Simulation summary

Task: estimate the r2SCAN with semicore states result for a Zn atom (bonded to 4 O at 1.92 to 2.14 Å) in amorphous In-Ga-Zn-O (In:Ga:Zn = 3:1:2) (defect-free, melt-quenched sample 5) (remark: such values missed their lab check; a learned potential made the glass).
Answer: quadrupole coupling C_Q of ⁶⁷Zn 27.2 MHz

Q: What does r2SCAN with semicore states give for a Zn atom (bonded to 6 O at 1.87 to 2.37 Å) in low-density amorphous InGaZnO₄ (5.53 g/cm³) (defect-free, melt-quenched sample 5) (remark: such values missed their lab check; a learned potential made the glass)?
A: The quadrupole coupling C_Q of ⁶⁷Zn is -37.6 MHz.